Calculated properties

formula	system	method	remark	result
transition state in the aqueous cleavage of the Ge-H bond of GeH(GeH3)F-H (a cluster model of germanium) by HF2⁻	3 further explicit waters, etchant at 1 mol/L, direct path with no adduct; at this point: Ge-F forms, Ge-O forms, Ge-H breaks and 2 H transfers	ωB97M-V/SMD//B3LYP-D4	-	Ge(central)–H(leaving) Wiberg index 0.32; intrinsic atomic orbital (IAO) charge on the Ge center 0.98 e; IAO charge on the leaving H -0.23 e; Wiberg bond index (WBI) for the incipient Ge–F bond 0.41
the intermediate in the aqueous cleavage of the Ge-H bond of Ge(SiH3)2(OH)-H (a cluster model of SiGe) by F⁻	3 further explicit waters, etchant at 1 mol/L, associative path; at this point: adduct	ωB97M-V/SMD//B3LYP-D4	-	Ge(central)–H(leaving) Wiberg index 0.94; intrinsic atomic orbital (IAO) charge on the Ge center 0.50 e; IAO charge on the leaving H -0.09 e; Wiberg bond order of the new Ge–F bond 0.17
first transition state in the aqueous cleavage of the Ge-H bond of Ge(SiH3)(OH)2-H (a cluster model of SiGe) by HF2⁻	3 further explicit waters, etchant at 1 mol/L, associative path; at this point: Ge-F forms and H transfer	ωB97M-V/SMD//B3LYP-D4	-	Ge(central)–H(leaving) Wiberg index 0.90; intrinsic atomic orbital (IAO) charge on the Ge center 1.01 e; IAO charge on the leaving H -0.12 e; Wiberg bond index (WBI) for the incipient Ge–F bond 0.06
transition state in the aqueous cleavage of the Ge-H bond of Ge(SiH3)2F-H (a cluster model of SiGe) by HF2⁻	3 further explicit waters, etchant at 1 mol/L, direct path with no adduct; at this point: 2 Ge-F bonds form, Ge-H breaks and H transfer	ωB97M-V/SMD//B3LYP-D4	-	Ge(central)–H(leaving) Wiberg index 0.41; intrinsic atomic orbital (IAO) charge on the Ge center 0.77 e; IAO charge on the leaving H -0.26 e
the second transition state in the aqueous cleavage of the Ge-H bond of Ge(GeH3)(OH)2-H (a cluster model of germanium) by HF2⁻	3 further explicit waters, etchant at 1 mol/L, associative path; at this point: Ge-H breaks and H transfer	ωB97M-V/SMD//B3LYP-D4	-	Ge(central)–H(leaving) Wiberg index 0.31; intrinsic atomic orbital (IAO) charge on the Ge center 1.28 e; IAO charge on the leaving H -0.28 e
the intermediate in the aqueous cleavage of the Ge-H bond of Ge(GeH3)2F-H (a cluster model of germanium) by HF2⁻	3 further explicit waters, etchant at 1 mol/L, associative path; at this point: adduct	ωB97M-V/SMD//B3LYP-D4	-	Ge(central)–H(leaving) Wiberg index 0.94; intrinsic atomic orbital (IAO) charge on the Ge center 0.60 e; IAO charge on the leaving H -0.09 e
the second transition state in the aqueous oxidation of the Ge-H bond of GeH(SiH3)(OH)-H (a cluster model of SiGe) by HO2⁻	3 further explicit waters, etchant at 1 mol/L, multistep oxidation; at this point: H-O forms, Ge-H breaks and O-O breaks	ωB97M-V/SMD//B3LYP-D4	probably too high, as this functional overestimates saddles with a long O-O bond	Ge(central)–H(leaving) Wiberg index 0.59; intrinsic atomic orbital (IAO) charge on the Ge center 0.77 e; IAO charge on the leaving H -0.03 e